Task: estimate the r²SCAN result for Fe6GeSi (P4/mmm).
Answer: avg. Bader vol. (Fe) 11.0 Å³, avg. Bader vol. (Ge) 14.3 Å³ and avg. Bader vol. (Si) 13.0 Å³

Task: estimate the r²SCAN+rVV10 result for Cs6Cl5F (C2/m, No. 12).
Answer: avg. Bader vol. (Cs) 39.2 Å³, avg. Bader vol. (Cl) 38.9 Å³ and avg. Bader vol. (F) 20.5 Å³

Q: What does r²SCAN+rVV10 give for Bi3Sb2Te2 (C2/m, No. 12)?
A: The avg. Bader vol. (Bi) is 30.6 Å³, the avg. Bader vol. (Sb) is 36.2 Å³ and the avg. Bader vol. (Te) is 39.6 Å³.

Task: estimate the r²SCAN+rVV10 result for Li2CuAt3 (Cc, No. 9).
Answer: avg. Bader vol. (Li) 4.2 Å³, avg. Bader vol. (Cu) 18.4 Å³ and avg. Bader vol. (At) 57.5 Å³

Task: estimate the r²SCAN result for SrRhAlSi2 (I-4m2, No. 119).
Answer: avg. Bader vol. (Sr) 16.9 Å³, avg. Bader vol. (Rh) 21.7 Å³, avg. Bader vol. (Al) 7.1 Å³ and avg. Bader vol. (Si) 22.4 Å³

Task: estimate the r²SCAN+rVV10 result for C2S7Cl6 (P-1).
Answer: avg. Bader vol. (C) 6.4 Å³, avg. Bader vol. (S) 25.8 Å³ and avg. Bader vol. (Cl) 28.9 Å³

Q: What does r²SCAN give for Ce2Ni7 (P63/mmc, No. 194)?
A: The avg. Bader vol. (Ce) is 18.1 Å³ and the avg. Bader vol. (Ni) is 12.7 Å³.

Task: estimate the r²SCAN result for GdCoSi3 (I4mm, No. 107).
Answer: avg. Bader vol. (Gd) 16.1 Å³, avg. Bader vol. (Co) 14.9 Å³ and avg. Bader vol. (Si) 15.7 Å³